Simulation summary

high-pressure (VO)2P2O7; r²SCAN+U; antiferromagnetic-to-paramagnetic transition temperature: 7.8 K; mean-field ordering temperature: 24 K; Weiss constant θ: -15 K; spin-wave bandwidth: 12 meV; speed of the fastest magnons: 5.4 km/s; slowest magnon speed: 0.74 km/s
Zn4In2Ga5 in C2/m; DFT-r2SCAN; occupation n_3d per Zn atom: 9.9; centroid of the occupied Zn 3d PDOS (EF = 0): -7.77 eV; occupation n_5s per In atom: 1.2; centroid of the occupied In 5s PDOS (EF = 0): -5.14 eV; occupation n_5p per In atom: 2.0; centroid of the occupied In 5p PDOS (EF = 0): -3.76 eV
YScCu2Ga2 in P-3m1; DFT-r2SCAN; ΔEf: -0.58 eV atom⁻¹
TbErSe2Br2 in Pmm2; DFT-HSE06 (remark: 4f levels left out); calculated direct band gap: 3.15 eV